Simulation summary

According to PBEsol, BaCdTe₂ (I4̄m2, tetragonal) (fixed BaCuTe₂ cell) has a mean distance to the nearest neighbour of 2.847 Å and a mean distance from the Cd site to its 4 nearest neighbours of 2.631 Å.